## clean aluminum (111) surface, reaction OMe* → H2C=O* + H* (ligand's decomposition on a metal; following MeOH → OMe* + H), cell cross-section 1.10 nm² parallel to the surface
rev-vdW-DF2//r2SCAN+rVV10 results
remark: not checked against measurements
reaction energy: 0.83 eV

## CO adsorbed on Si(111), with one F on each top Si atom, coverage 0.87 per nm², intact
rev-vdW-DF2//r2SCAN+rVV10 results
remark: not checked against measurements; an idealized termination
adsorption energy (negative if bound): -0.07 eV

## rhombohedral LaAlO3, point defect S(i), in the lowest-lying minimum on its diffusion path
r2SCAN results
remark: rough, as the host's stress is far from linear; a rival form or path lies close; not checked against measurements
relaxation volume for q = +2, EF at the VBM: 21.9 Å³
relaxation volume in charge state +2 with the Fermi level at the conduction band minimum: 20.0 Å³

## 4H-SiC (space group P63mc), interstitial C next to interstitial H, net spin 1 μB at charge 0 and 0 μB at charge -1, in a metastable form at charge -1
r2SCAN results
remark: such energies were too low in their lab check
Franck-Condon photoionization energy for electron release from charge -1: 0.61 eV
vertical emission energy for radiative hole capture at charge state -1: 2.00 eV
vertical photoionisation energy for hole release from charge state 0: 2.61 eV